Calculated properties

Li<sub>2</sub>TaNbO<sub>6</sub> (space group R-3), uniaxial [0001] strain of +4.5% | GGA-PBE | a-axis length: 5.141 Å | unit cell dimension c: 14.48 Å | density: 5.769 g cm⁻³ | mean nearest-neighbour distance: 2.006 Å | shortest center-to-vertex distance in the Ta coordination polyhedron: 2.014 Å | longest center-to-vertex distance in the Ta coordination polyhedron: 2.014 Å